Calculated properties

## hexagonal UCuGe (P-6m2)
DFT-r2SCAN results
atomic volume: 19.8 Å³/atom

## triclinic Al3B3N3P2As (P1)
DFT-PBEsol results
atomic volume: 11.8 Å³/atom